Simulation summary

[PBEsol+DMFT] Sr3Fe2O4Cl2 (space group I4/mmm, tetragonal): largest lasting magnetic moment of any d shell in the paramagnetic regime = 3.811 μB, highest instantaneous on-site magnetic moment of the d electrons = 3.849 μB